Relaxed structures from a DFT study of these cases:
- an O vacancy with 2 N in place of 2 O beside it near the interface of amorphous SiO2 on amorphous InGaZnO4
- an O vacancy near the interface of amorphous SiO2 on amorphous InGaZnO4

They can include metastable forms and reference structures, such as a clean host or a free molecule. Learned potentials proposed many of the starting structures, and made any amorphous part.

A periodic cell (Ga20In20N2O147Si35Zn20, charge +2, net moment 2 μB), relaxed in r2SCAN:
244
Lattice="11 0 0 0 11 0 0 0 26.3236" pbc="T T T"
O 6.904 4.556 0.031
Si 9.338 10.099 0.093
O 7.643 9.994 0.21
O 4.702 10.297 0.202
O 9.814 0.566 0.417
O 6.752 1.915 0.44
Zn 8.878 2.153 0.511
Zn 0.492 5.829 0.525
O 1.602 7.49 0.512
O 4.667 3.763 0.612
Ga 6.288 0.175 0.724
O 2.142 2.519 0.734
O 2.03 10.406 0.81
In 5.44 5.825 0.931
O 9.595 6.048 1.004
O 6.703 7.482 1.146
O 10.05 9.074 1.161
Ga 0.957 8.801 1.841
Zn 3.036 3.913 1.933
In 8.69 7.615 1.893
O 9.138 3.273 2.081
In 1.855 1.031 2.175
O 1.132 4.797 2.164
O 6.067 10.906 2.511
Zn 4.59 9.492 2.587
O 4.321 5.486 2.683
Ga 10.758 3.678 2.798
O 2.713 8.534 2.83
O 0 7.546 3.068
O 0.718 10.314 3.161
O 3.49 0.023 3.299
Zn 7.92 2.488 3.277
O 6.091 2.95 3.253
O 0.508 2.109 3.378
O 3.21 2.638 3.446
O 8.222 8.672 3.641
Zn 3.715 7.093 3.718
Ga 5.566 4.616 3.793
O 7.021 5.754 3.848
Zn 0.887 5.992 3.825
Zn 7.419 10.389 3.842
In 5.022 1.312 3.968
Ga 2.253 9.912 4.139
O 8.576 0.938 4.221
O 5.161 8.37 4.184
O 10.415 4.601 4.436
In 10.649 0.695 4.682
Zn 6.875 7.554 4.784
In 10.033 8.293 4.753
O 2.454 6.254 4.954
Ga 2.564 2.293 5.141
In 8.476 5.066 5.189
O 6.196 0.055 5.281
O 1.755 0.656 5.403
O 4.783 4.718 5.466
O 2.711 9.131 5.714
O 7.335 3.353 5.763
O 8.653 7.062 5.783
O 10.657 9.921 5.798
O 4.272 1.996 5.919
Zn 5.041 9.477 5.891
O 0.28 7.131 6.113
O 1.835 3.642 6.238
Zn 10.855 3.69 6.25
In 7.853 1.333 6.329
Ga 3.136 5.043 6.266
O 10.05 1.926 6.361
Ga 1.994 7.625 6.501
Ga 5.64 3.629 6.726
O 6.229 8.077 6.8
O 9.492 4.923 7.163
In 1.946 10.569 7.245
O 3.237 6.53 7.421
O 8.176 10.578 7.41
Ga 10.086 6.742 7.466
Zn 10.014 9.916 7.631
O 4.298 10.235 7.574
Ga 4.488 1.067 7.659
O 6.075 2.017 7.702
O 6.457 5.056 7.769
Ga 7.52 8.89 7.83
O 3.871 3.982 7.878
Zn 5.311 6.74 7.912
O 2.715 1.312 8.177
O 1.685 8.672 8.21
Ga 8.087 4.281 8.293
O 9.219 8.176 8.272
Zn 10.264 1.724 8.381
Ga 2.29 3.056 8.423
O 0.281 0.056 8.506
O 8.405 2.455 8.535
O 0.482 3.299 8.741
O 0.452 6.201 8.769
In 2.405 7.032 9.436
Ga 6.715 1.851 9.495
O 4.564 7.603 9.546
O 6.837 9.206 9.523
O 4.986 0.852 9.724
Zn 4.635 4.18 9.715
Ga 10.824 4.755 9.691
In 4.765 9.682 9.67
N 8.925 4.921 9.921
Zn 0.922 9.632 9.981
O 3.015 3.067 10.239
O 6.429 3.664 10.161
O 3.611 5.622 10.67
O 2.847 10.124 10.692
O 7.576 0.859 10.755
In 8.24 9.926 10.821
O 10.28 10.289 10.863
In 3.173 1.143 10.991
Ga 7.454 4.978 11.136
O 1.436 7.947 11.119
O 0.579 4.929 11.382
Ga 4.932 6.786 11.446
O 9.734 2.393 11.52
O 6.799 6.637 11.473
Zn 2.438 4.305 11.584
Ga 10.627 0.809 11.909
O 1.31 1.494 12.044
O 4.685 8.523 12.099
In 7.789 2.24 12.273
O 5.695 2.301 12.445
In 0.405 6.745 12.549
Zn 10.524 3.759 12.635
In 2.701 8.959 12.713
O 7.428 9.43 12.669
O 7.647 4.271 12.801
Zn 8.026 7.58 12.98
O 3.568 0.9 13.111
O 4.62 5.618 13.159
N 9.917 8.119 13.247
O 9.769 10.887 13.37
O 2.472 4.13 13.505
O 2.286 6.817 13.481
Si 5.048 1.376 13.629
Ga 5.68 9.129 13.592
O 10.214 5.375 13.688
O 1.11 9.746 13.716
O 5.933 0.02 13.832
Si 3.188 5.554 13.987
Si 10.555 9.6 14.021
In 1.95 2.045 14.053
O 10.846 2.524 14.122
In 5.902 4.08 14.061
Zn 7.862 10.889 14.16
O 8.209 1.842 14.305
O 6.662 7.694 14.404
O 4.025 9.139 14.57
O 4.943 2.413 14.842
Si 9.551 2.376 15.095
Si 9.764 5.328 15.261
O 8.675 6.502 15.522
O 9.178 3.858 15.634
O 6.367 5.255 15.595
O 3.458 5.569 15.565
O 10.101 9.67 15.594
Si 7.046 6.68 15.658
O 2.08 1.996 16.029
O 0.096 5.589 16.128
Si 4.013 9.61 16.144
O 9.921 1.286 16.225
O 5.357 10.488 16.351
O 7.872 10.715 16.431
O 2.71 10.48 16.492
Si 9.511 10.777 16.644
O 6.633 7.419 17.029
O 4.413 3.672 17.117
Si 3.619 5.055 17.103
Si 2.456 0.951 17.174
O 4.163 8.379 17.162
Si 6.492 0.116 17.286
O 6.303 1.714 17.41
O 2.117 4.91 17.699
Si 0.586 5.43 17.658
Si 5.268 7.454 17.91
O 3.784 1.342 18.036
Si 4.961 2.452 17.994
O 4.51 6.042 18.027
O 1.258 0.833 18.242
O 9.966 10.55 18.157
O 0.506 6.913 18.309
O 10.602 4.418 18.454
O 6.516 10.474 18.763
Si 10.894 0.586 19.035
O 10.041 1.948 19.235
O 5.769 8.025 19.348
O 5.359 3.004 19.466
O 2.555 8.017 19.609
Si 10.343 3.454 19.731
Si 1.106 7.296 19.75
Si 5.861 9.552 19.925
O 4.313 9.898 20.272
O 3.127 3.973 20.44
O 0.135 8.316 20.543
O 0.221 10.945 20.465
O 1.284 5.933 20.588
O 0.665 3.396 20.655
Si 4.705 3.808 20.694
O 9.114 4.01 20.652
Si 3.305 8.768 20.841
O 5.287 5.315 20.869
Si 1.755 4.484 21.097
Si 0.591 9.656 21.348
O 6.675 9.746 21.296
O 4.041 7.618 21.73
O 2.17 9.537 21.695
O 4.946 2.993 22.068
Si 5.014 6.372 22.064
Si 8.826 3.933 22.241
O 6.46 6.959 22.443
O 7.541 3.013 22.544
O 1.917 4.631 22.699
O 8.884 8.031 22.83
O 10.836 9.783 22.75
Si 6.739 10.361 22.808
O 6.064 0.825 22.91
O 8.549 5.397 22.938
Si 6.11 2.423 23.022
O 10.178 3.42 22.969
O 8.327 10.594 23.097
Si 7.861 6.849 23.191
O 4.371 5.529 23.321
Si 9.422 9.456 23.407
Si 2.925 5.027 23.885
O 6.069 9.392 23.898
Si 10.582 3.448 24.537
O 5.79 2.888 24.551
O 2.378 6.327 24.715
O 0.74 2.354 24.815
O 2.987 3.686 24.818
O 7.608 6.88 24.812
O 9.662 9.397 24.998
O 2.864 9.081 25.08
O 2.988 0.909 25.17
O 10.913 4.934 25.154
O 9.132 3.188 25.271
Si 2.243 2.364 25.433
In 6.254 8.419 25.633
In 8.732 5.269 25.652
Si 2.791 7.559 25.687
Si 3.133 10.458 25.925
Si 5.966 3.227 26.115
O 4.349 7.273 26.167

A periodic cell (Ga20In20N2O147Si35Zn20, charge +2, net moment 2 μB), relaxed in r2SCAN:
244
Lattice="11 0 0 0 11 0 0 0 26.3236" pbc="T T T"
O 6.909 4.575 0.007
Si 9.349 10.117 0.086
O 4.728 10.314 0.144
O 7.655 10.015 0.19
O 9.824 0.583 0.415
O 6.756 1.933 0.424
Zn 8.88 2.168 0.504
Zn 0.493 5.839 0.514
O 1.598 7.508 0.498
O 4.672 3.782 0.585
Ga 6.295 0.192 0.708
O 2.152 2.534 0.709
O 2.058 10.429 0.793
In 5.447 5.843 0.917
O 9.594 6.061 0.985
O 6.7 7.505 1.139
O 10.048 9.086 1.155
Ga 0.952 8.805 1.836
Zn 3.037 3.924 1.912
In 8.689 7.624 1.882
O 9.127 3.276 2.08
O 1.123 4.799 2.149
In 1.866 1.044 2.157
O 6.064 10.896 2.49
Zn 4.596 9.485 2.594
O 4.32 5.488 2.662
Ga 10.751 3.678 2.788
O 2.712 8.536 2.814
O 10.991 7.553 3.06
O 0.721 10.322 3.136
O 6.081 2.946 3.225
O 3.494 0.019 3.288
Zn 7.913 2.492 3.286
O 0.509 2.111 3.365
O 3.201 2.631 3.414
O 8.214 8.661 3.641
Zn 3.703 7.088 3.703
Ga 5.561 4.612 3.774
O 7.016 5.75 3.839
Zn 0.87 5.991 3.809
Zn 7.411 10.38 3.832
In 5.022 1.309 3.951
Ga 2.249 9.916 4.125
O 8.571 0.928 4.207
O 5.155 8.355 4.183
O 10.402 4.602 4.423
In 10.644 0.687 4.658
Zn 6.864 7.541 4.788
In 10.02 8.283 4.754
O 2.439 6.247 4.927
Ga 2.548 2.292 5.109
In 8.46 5.055 5.189
O 6.184 0.043 5.262
O 1.75 0.65 5.381
O 4.774 4.707 5.444
O 7.322 3.332 5.73
O 2.687 9.118 5.696
O 8.636 7.054 5.789
O 10.659 9.915 5.787
O 4.256 1.996 5.888
Zn 5.036 9.459 5.884
O 0.255 7.105 6.104
O 1.828 3.637 6.213
Zn 10.848 3.688 6.229
Ga 3.128 5.037 6.242
In 7.851 1.319 6.32
O 10.056 1.918 6.336
Ga 1.971 7.612 6.475
Ga 5.629 3.615 6.707
O 6.207 8.057 6.817
O 9.47 4.899 7.157
In 1.924 10.561 7.223
O 3.194 6.509 7.4
O 8.165 10.549 7.379
Ga 10.05 6.728 7.457
O 4.272 10.233 7.54
Ga 4.47 1.062 7.612
Zn 10.003 9.9 7.621
O 6.067 1.985 7.667
O 6.449 5.03 7.752
Ga 7.504 8.874 7.837
O 3.876 3.97 7.857
Zn 5.302 6.723 7.954
O 2.703 1.305 8.159
O 1.628 8.673 8.185
Ga 8.067 4.232 8.294
O 9.203 8.167 8.278
Zn 10.27 1.718 8.351
Ga 2.298 3.054 8.408
O 0.264 0.046 8.509
O 8.399 2.395 8.494
O 0.49 3.292 8.733
O 0.403 6.2 8.775
In 2.334 7.032 9.402
Ga 6.716 1.776 9.465
O 4.43 7.651 9.487
O 6.817 9.22 9.524
In 4.74 9.688 9.634
O 4.983 0.829 9.702
Zn 4.654 4.179 9.699
Ga 10.81 4.733 9.685
N 8.921 4.859 9.915
Zn 0.91 9.652 9.974
O 6.437 3.57 10.112
O 3.032 3.063 10.22
O 3.527 5.613 10.613
O 2.832 10.14 10.689
O 7.578 0.809 10.767
In 8.231 9.861 10.848
O 6.576 6.526 10.947
O 10.27 10.278 10.902
In 3.182 1.151 10.968
Ga 7.397 4.976 11.067
O 1.436 7.984 11.134
Ga 4.846 6.783 11.338
O 0.577 4.934 11.374
O 9.731 2.411 11.507
Zn 2.43 4.275 11.576
Ga 10.63 0.832 11.88
O 1.308 1.551 12.007
O 4.72 8.52 12.067
In 7.774 2.279 12.21
O 5.685 2.316 12.418
In 0.469 6.745 12.54
Zn 10.518 3.784 12.619
In 2.745 9.027 12.704
O 7.612 4.313 12.751
O 7.581 9.347 12.769
O 3.591 0.892 13.081
O 4.626 5.619 13.129
O 9.882 10.967 13.443
O 2.475 4.143 13.503
O 2.324 6.855 13.494
N 10.3 8.274 13.49
Ga 5.744 9.082 13.545
Si 5.075 1.353 13.594
O 10.19 5.441 13.654
Zn 8.468 7.895 13.728
O 5.987 10.998 13.72
O 1.345 10.09 13.792
In 1.946 1.996 14.026
In 5.883 4.067 14.007
Si 3.207 5.565 13.972
O 10.864 2.601 14.138
Si 10.816 9.818 14.146
Zn 7.909 10.951 14.148
O 8.229 1.891 14.264
O 6.689 7.698 14.489
O 4.095 9.136 14.548
O 5.005 2.364 14.833
Si 9.549 2.438 15.079
Si 9.782 5.359 15.233
O 8.671 6.538 15.5
O 9.157 3.92 15.609
O 6.381 5.191 15.582
O 3.491 5.578 15.553
Si 7.017 6.619 15.706
O 10.327 9.842 15.706
O 2.111 1.959 16
O 0.102 5.637 16.104
Si 4.085 9.612 16.118
O 9.899 1.411 16.27
O 5.425 10.508 16.295
O 7.938 10.732 16.41
O 2.778 10.458 16.507
Si 9.565 10.89 16.697
O 4.429 3.673 17.1
Si 3.623 5.05 17.089
O 6.672 7.306 17.111
O 4.257 8.384 17.136
Si 2.495 0.935 17.162
Si 6.54 0.124 17.262
O 6.341 1.718 17.413
Si 0.605 5.476 17.635
O 2.112 4.893 17.658
Si 5.281 7.431 17.947
O 3.816 1.345 18.025
Si 4.99 2.458 17.981
O 4.475 6.043 18.047
O 1.284 0.83 18.223
O 9.946 10.653 18.226
O 0.582 6.971 18.261
O 10.592 4.509 18.45
O 6.554 10.447 18.723
Si 10.937 0.658 19.069
O 10.098 2.028 19.242
O 5.382 3.026 19.449
O 5.776 8.026 19.374
O 2.615 8.085 19.58
Si 10.359 3.541 19.73
Si 1.165 7.366 19.708
Si 5.905 9.565 19.919
O 4.369 9.938 20.288
O 3.153 4.015 20.412
O 0.279 0.029 20.5
O 0.185 8.393 20.483
O 0.685 3.489 20.644
O 1.341 6.008 20.555
Si 4.728 3.83 20.678
O 9.125 4.078 20.651
Si 3.352 8.808 20.839
O 5.318 5.333 20.866
Si 1.794 4.557 21.074
Si 0.635 9.705 21.34
O 6.741 9.771 21.272
O 4.064 7.637 21.72
O 2.212 9.57 21.691
O 4.953 3.005 22.049
Si 5.042 6.394 22.057
Si 8.836 3.969 22.24
O 6.489 6.984 22.424
O 7.547 3.048 22.52
O 1.948 4.694 22.673
O 10.872 9.787 22.74
O 8.912 8.052 22.827
Si 6.783 10.383 22.789
O 6.099 0.844 22.881
Si 6.124 2.442 23.001
O 10.185 3.438 22.956
O 8.564 5.421 22.965
O 8.368 10.621 23.086
Si 7.878 6.883 23.195
O 4.402 5.556 23.319
Si 9.457 9.477 23.401
Si 2.95 5.054 23.875
O 6.109 9.406 23.867
O 5.802 2.9 24.53
Si 10.591 3.461 24.526
O 2.396 6.344 24.711
O 0.75 2.368 24.792
O 2.997 3.7 24.786
O 7.614 6.918 24.812
O 9.694 9.423 24.991
O 2.999 0.927 25.14
O 10.923 4.948 25.139
O 2.867 9.097 25.061
O 9.142 3.2 25.261
Si 2.254 2.38 25.409
In 8.737 5.287 25.629
In 6.248 8.454 25.625
Si 2.794 7.581 25.681
Si 3.147 10.478 25.899
Si 5.973 3.244 26.095
O 4.351 7.301 26.167

A periodic cell (Ga20In20N2O147Si35Zn20, charge +3, net moment 1 μB), relaxed in r2SCAN:
244
Lattice="11 0 0 0 11 0 0 0 26.3236" pbc="T T T"
O 6.934 4.58 0.008
Si 9.387 10.113 0.064
O 7.69 10.027 0.185
O 4.727 10.314 0.205
O 9.889 0.566 0.42
Zn 8.932 2.137 0.411
O 6.798 1.939 0.459
Zn 0.525 5.845 0.487
O 1.636 7.501 0.503
O 4.716 3.764 0.632
Ga 6.321 0.19 0.712
O 2.151 2.527 0.708
O 2.045 10.406 0.779
In 5.488 5.846 0.942
O 9.63 6.047 0.994
O 6.749 7.504 1.136
O 10.088 9.071 1.12
Ga 0.97 8.811 1.817
Zn 3.056 3.925 1.896
In 8.737 7.629 1.88
O 9.207 3.248 1.99
In 1.832 1.026 2.123
O 1.164 4.811 2.13
O 6.074 10.944 2.502
Zn 4.579 9.531 2.555
Ga 10.796 3.684 2.749
O 4.337 5.508 2.675
O 2.709 8.565 2.816
Zn 7.966 2.456 3.126
O 10.988 7.572 3.055
O 0.706 10.341 3.136
O 3.473 0.058 3.272
O 0.571 2.144 3.402
O 3.279 2.688 3.423
O 6.192 2.969 3.445
O 8.233 8.703 3.618
Zn 3.713 7.122 3.693
Ga 5.542 4.638 3.812
O 7.008 5.766 3.826
Zn 0.881 6.011 3.777
Zn 7.408 10.405 3.842
In 5.014 1.33 3.957
Ga 2.242 9.944 4.123
O 8.562 0.974 4.213
O 5.163 8.402 4.16
O 10.405 4.607 4.37
In 10.638 0.714 4.668
In 10.025 8.321 4.749
Zn 6.869 7.579 4.755
O 2.439 6.276 4.91
Ga 2.524 2.315 5.064
In 8.493 5.099 5.117
O 6.18 0.077 5.278
O 1.748 0.667 5.385
O 4.779 4.75 5.491
O 2.682 9.14 5.692
O 8.618 7.088 5.756
O 10.669 9.943 5.804
O 4.226 2.018 5.9
Zn 5.028 9.467 5.881
O 7.394 3.501 6.108
O 0.247 7.129 6.091
O 1.8 3.655 6.161
Zn 10.841 3.693 6.199
Ga 3.088 5.052 6.225
In 7.813 1.334 6.329
O 10.023 1.934 6.347
Ga 1.964 7.63 6.459
Ga 5.528 3.638 6.8
O 6.185 8.053 6.813
O 9.505 4.937 7.089
In 1.876 10.564 7.217
O 3.168 6.519 7.395
O 8.136 10.544 7.361
Ga 10.056 6.746 7.452
O 4.26 10.231 7.542
Ga 4.424 1.054 7.581
Zn 9.969 9.91 7.625
O 6.003 1.983 7.713
Ga 7.483 8.869 7.832
O 3.789 3.971 7.852
Zn 5.257 6.737 7.942
Ga 8.038 4.156 8.048
O 6.278 4.99 7.998
O 2.678 1.284 8.201
O 1.605 8.677 8.182
O 9.184 8.169 8.268
Zn 10.232 1.708 8.364
Ga 2.255 3.04 8.424
O 0.235 0.044 8.527
O 8.354 2.338 8.543
O 0.452 3.282 8.713
O 0.379 6.199 8.774
In 2.304 7.024 9.39
Ga 6.674 1.752 9.496
O 4.404 7.661 9.494
O 6.795 9.223 9.521
Ga 10.743 4.723 9.645
In 4.712 9.694 9.634
Zn 4.647 4.202 9.665
N 8.842 4.788 9.743
O 4.95 0.807 9.768
Zn 0.871 9.623 9.966
O 3.001 3.067 10.221
O 6.332 3.458 10.304
O 3.51 5.617 10.602
O 2.788 10.113 10.699
O 7.476 0.792 10.868
In 3.097 1.131 10.904
Ga 7.382 4.957 10.937
In 8.177 9.847 10.873
O 10.216 10.244 10.894
O 6.578 6.523 11.008
O 1.411 7.963 11.131
O 0.512 4.926 11.344
Ga 4.833 6.802 11.293
O 9.732 2.394 11.477
Zn 2.386 4.295 11.546
Ga 10.592 0.799 11.853
O 1.268 1.512 11.987
O 4.703 8.516 12.079
In 7.795 2.318 12.199
In 0.442 6.73 12.529
O 5.688 2.457 12.64
Zn 10.47 3.792 12.603
O 7.695 4.362 12.668
In 2.716 8.993 12.697
O 7.543 9.35 12.812
O 3.571 0.942 13.058
O 4.598 5.641 13.119
O 9.868 10.965 13.439
O 2.449 4.135 13.476
O 2.294 6.84 13.505
N 10.282 8.271 13.473
Si 5.026 1.312 13.626
Ga 5.722 9.045 13.567
O 5.952 0.004 13.741
O 10.195 5.436 13.67
Zn 8.456 7.884 13.738
O 1.335 10.084 13.788
In 5.985 4.257 13.922
In 1.87 1.997 13.979
Si 3.181 5.547 13.967
O 10.831 2.611 14.135
Si 10.803 9.81 14.137
Zn 7.9 10.951 14.145
O 8.201 1.899 14.253
O 6.686 7.677 14.526
O 4.082 9.126 14.562
O 5.048 2.462 14.793
Si 9.518 2.441 15.08
Si 9.799 5.354 15.249
O 3.505 5.53 15.541
O 8.697 6.543 15.524
O 9.139 3.923 15.611
O 6.412 5.185 15.618
O 10.313 9.831 15.695
Si 7.05 6.62 15.753
O 2.333 1.911 15.905
O 0.128 5.603 16.108
Si 4.08 9.573 16.142
O 9.877 1.4 16.253
O 5.402 10.505 16.302
O 7.926 10.713 16.405
O 2.771 10.4 16.567
Si 9.555 10.877 16.69
Si 2.527 0.914 17.144
O 4.458 3.622 17.076
Si 3.643 5.005 17.078
O 4.287 8.336 17.137
O 6.705 7.283 17.164
Si 6.534 0.09 17.275
O 6.332 1.687 17.421
O 2.135 4.84 17.65
Si 0.633 5.443 17.641
Si 4.995 2.432 18.016
O 4.501 5.992 18.038
Si 5.296 7.39 17.976
O 1.235 0.921 18.1
O 3.814 1.323 18.06
O 9.951 10.649 18.215
O 0.625 6.938 18.26
O 10.612 4.482 18.446
O 6.553 10.404 18.726
Si 10.951 0.669 19.03
O 10.09 2.015 19.257
O 5.768 7.993 19.405
O 5.387 3.025 19.465
O 2.637 8.049 19.598
Si 10.37 3.528 19.736
Si 1.179 7.346 19.717
Si 5.903 9.537 19.938
O 4.368 9.919 20.297
O 0.391 0.022 20.422
O 3.167 4.027 20.421
O 0.195 8.392 20.46
O 0.701 3.473 20.642
O 9.131 4.077 20.642
O 1.329 5.996 20.582
Si 4.738 3.837 20.698
O 5.342 5.334 20.876
Si 3.361 8.783 20.859
Si 1.8 4.545 21.089
Si 0.656 9.706 21.308
O 6.738 9.756 21.288
O 4.08 7.625 21.748
O 2.216 9.536 21.71
O 4.963 3.015 22.069
Si 5.066 6.388 22.075
Si 8.848 3.97 22.231
O 6.507 6.989 22.444
O 7.56 3.051 22.527
O 1.969 4.671 22.69
O 10.851 9.846 22.677
O 8.931 8.063 22.807
Si 6.773 10.384 22.801
O 6.094 0.847 22.875
O 10.213 3.444 22.927
Si 6.138 2.442 23.011
O 8.589 5.424 22.952
O 8.355 10.628 23.099
Si 7.912 6.886 23.188
O 4.43 5.539 23.331
Si 9.464 9.496 23.374
Si 2.978 5.04 23.885
O 6.094 9.424 23.893
Si 10.618 3.472 24.493
O 5.828 2.879 24.552
O 2.428 6.33 24.723
O 0.771 2.373 24.775
O 3.031 3.691 24.807
O 7.665 6.925 24.809
O 9.729 9.437 24.962
O 10.944 4.952 25.124
O 2.909 9.085 25.065
O 3.014 0.916 25.151
O 9.158 3.21 25.21
Si 2.269 2.372 25.406
In 8.767 5.287 25.633
In 6.291 8.436 25.622
Si 2.834 7.569 25.687
Si 3.161 10.465 25.905
Si 6.004 3.242 26.111
O 4.39 7.29 26.177

A periodic cell (Ga20In20N2O147Si35Zn20, charge -1, net moment 1 μB), relaxed in r2SCAN:
244
Lattice="11 0 0 0 11 0 0 0 26.3236" pbc="T T T"
O 6.874 4.546 0.024
Si 9.317 10.086 0.081
O 4.745 10.302 0.059
O 7.625 9.974 0.165
O 9.758 0.567 0.376
O 6.712 1.893 0.412
O 1.559 7.486 0.52
Zn 8.828 2.15 0.63
O 4.63 3.766 0.578
Zn 0.467 5.799 0.57
Ga 6.275 0.155 0.732
O 2.153 2.516 0.722
O 2.088 10.444 0.805
In 5.416 5.806 0.973
O 9.57 6.043 1.003
O 6.695 7.45 1.138
O 10.021 9.06 1.148
In 8.685 7.593 1.936
Ga 0.92 8.757 1.907
Zn 2.981 3.905 1.984
In 1.879 1.031 2.201
O 9.012 3.265 2.174
O 1.057 4.762 2.18
O 6.05 10.799 2.49
O 4.28 5.428 2.69
Zn 4.604 9.413 2.721
O 2.683 8.49 2.841
Ga 10.659 3.662 2.85
O 10.923 7.525 3.098
O 0.721 10.293 3.128
O 5.975 2.877 3.159
O 0.402 2.051 3.284
O 3.496 10.96 3.313
O 3.109 2.564 3.434
Zn 7.842 2.572 3.521
O 8.171 8.632 3.644
Ga 5.547 4.542 3.804
Zn 3.626 7.017 3.754
O 7.011 5.658 3.868
Zn 0.778 5.95 3.896
Zn 7.399 10.354 3.895
In 5.018 1.237 4.007
O 5.109 8.23 4.239
Ga 2.222 9.895 4.164
O 8.538 0.896 4.27
O 10.334 4.602 4.462
In 10.634 0.672 4.663
Zn 6.813 7.459 4.804
In 9.934 8.221 4.836
O 2.378 6.179 4.942
Ga 2.551 2.271 5.181
O 6.109 10.898 5.267
O 1.751 0.612 5.374
In 8.385 5.039 5.414
O 7.297 3.228 5.547
O 4.765 4.646 5.465
O 2.636 9.056 5.71
O 8.492 7.067 5.814
O 10.586 9.899 5.756
O 4.255 1.948 5.897
Zn 5.013 9.333 5.966
O 1.856 3.632 6.242
O 0.159 7.063 6.165
O 10.142 1.95 6.304
Zn 10.883 3.756 6.305
Ga 3.148 5.038 6.307
In 7.981 1.351 6.399
Ga 1.873 7.585 6.536
Ga 5.654 3.591 6.755
O 6.184 7.992 6.951
O 9.504 4.861 7.235
In 1.996 10.557 7.257
O 3.062 6.485 7.422
O 8.175 10.55 7.443
Ga 4.514 1.021 7.627
O 6.138 1.898 7.578
Zn 10.058 9.91 7.643
O 4.231 10.2 7.551
O 6.624 4.963 7.661
Ga 10.082 6.638 7.661
Ga 7.546 8.848 7.828
O 3.994 3.986 7.914
O 2.767 1.342 8.177
O 1.581 8.685 8.202
O 9.257 8.188 8.275
O 0.331 0.093 8.424
Zn 10.401 1.782 8.36
O 8.498 2.315 8.432
Zn 5.674 6.636 8.359
Ga 2.424 3.093 8.531
Ga 8.007 4.163 8.705
O 0.606 3.32 8.84
O 0.489 6.153 8.812
Ga 6.818 1.559 9.367
In 2.345 7.004 9.412
O 4.397 7.653 9.497
O 6.872 9.115 9.549
O 5.069 0.739 9.646
In 4.78 9.639 9.668
Ga 10.774 4.745 9.777
O 6.619 3.332 9.947
Zn 4.885 4.225 9.876
N 8.974 5.137 9.957
Zn 0.971 9.64 10.001
O 3.227 3.062 10.288
O 6.189 6.009 10.456
O 3.455 5.602 10.633
O 2.9 10.165 10.714
O 10.341 10.42 10.735
O 7.664 0.793 10.814
In 8.366 9.836 10.775
In 3.259 1.153 11.008
O 1.504 8.005 11.116
Ga 7.868 5.84 11.284
O 9.789 2.533 11.397
O 0.623 4.987 11.426
Ga 4.764 6.735 11.37
Zn 2.418 4.247 11.579
Ga 10.635 0.937 11.788
In 7.744 2.704 11.805
O 1.343 1.611 11.954
O 4.744 8.476 12.08
O 5.713 2.418 12.373
In 0.403 6.822 12.547
Zn 10.539 3.835 12.614
O 7.492 9.424 12.614
O 7.567 4.61 12.666
In 2.723 8.989 12.712
O 3.634 1.018 13.119
O 4.632 5.671 13.125
O 9.898 0.063 13.3
Zn 8.431 7.798 13.302
N 10.224 8.306 13.273
O 2.515 4.139 13.514
O 2.315 6.859 13.487
Ga 5.775 9.152 13.529
Zn 7.93 0.159 13.571
Si 5.144 1.471 13.582
O 5.981 0.072 13.726
O 10.18 5.426 13.678
O 1.292 10.093 13.71
Si 10.719 9.753 13.941
In 1.912 2.004 13.992
O 8.217 2.06 13.975
In 5.991 4.166 13.986
Si 3.201 5.579 13.954
O 10.869 2.635 14.117
O 6.768 7.761 14.408
O 4.107 9.184 14.538
O 5.137 2.47 14.831
Si 9.475 2.467 14.943
Si 9.749 5.364 15.236
O 3.467 5.606 15.546
O 10.227 9.872 15.526
O 9.095 3.919 15.571
O 6.336 5.334 15.581
O 8.693 6.542 15.604
Si 7.064 6.729 15.663
O 2.16 2.034 15.97
O 9.749 1.419 16.141
O 0.094 5.544 16.117
Si 4.057 9.668 16.097
O 5.373 10.572 16.33
O 2.741 10.512 16.486
O 7.892 10.687 16.534
Si 9.509 10.875 16.557
O 6.638 7.457 17.047
Si 2.503 1 17.126
O 4.456 3.717 17.112
Si 3.635 5.083 17.065
O 4.183 8.442 17.136
Si 6.524 0.147 17.279
O 6.357 1.752 17.428
Si 0.604 5.417 17.629
O 2.136 4.902 17.682
Si 5.257 7.496 17.887
O 3.823 1.382 18.01
Si 5.003 2.484 17.965
O 4.484 6.092 18.013
O 10.043 10.641 18.063
O 1.31 0.954 18.214
O 0.532 6.911 18.271
O 10.624 4.441 18.485
O 6.441 10.525 18.778
Si 10.945 0.632 18.973
O 10.066 1.967 19.255
O 5.724 8.056 19.349
O 5.37 3.027 19.459
O 2.554 8.037 19.6
Si 10.351 3.471 19.746
Si 1.11 7.304 19.712
Si 5.825 9.582 19.922
O 4.285 9.918 20.327
O 3.118 3.969 20.44
O 0.283 10.943 20.389
O 0.119 8.315 20.498
O 1.296 5.951 20.566
O 0.656 3.421 20.697
Si 4.698 3.805 20.685
O 9.113 4.011 20.67
O 5.27 5.314 20.876
Si 3.288 8.765 20.855
Si 1.758 4.508 21.096
Si 0.572 9.658 21.3
O 6.662 9.757 21.286
O 4.02 7.607 21.736
O 2.134 9.502 21.712
O 4.934 2.978 22.055
Si 5.005 6.37 22.071
Si 8.809 3.922 22.257
O 6.457 6.951 22.425
O 7.521 2.996 22.535
O 1.917 4.683 22.692
O 10.779 9.812 22.677
O 8.874 8.022 22.829
Si 6.71 10.343 22.809
O 6.036 0.81 22.924
O 8.527 5.389 22.939
Si 6.089 2.411 23.023
O 10.138 3.397 23.011
O 8.294 10.587 23.107
Si 7.845 6.846 23.202
O 4.37 5.534 23.334
Si 9.403 9.458 23.397
Si 2.917 5.041 23.897
O 6.057 9.334 23.865
O 5.771 2.898 24.537
Si 10.553 3.432 24.582
O 2.369 6.336 24.725
O 0.728 2.349 24.82
O 2.967 3.682 24.789
O 7.585 6.877 24.813
O 9.686 9.403 24.977
O 2.98 0.916 25.121
O 2.838 9.076 25.08
O 10.893 4.929 25.161
O 9.124 3.168 25.345
Si 2.237 2.361 25.433
In 8.7 5.258 25.677
Si 2.762 7.566 25.716
In 6.203 8.428 25.658
Si 3.147 10.471 25.901
Si 5.936 3.216 26.115
O 4.314 7.27 26.201
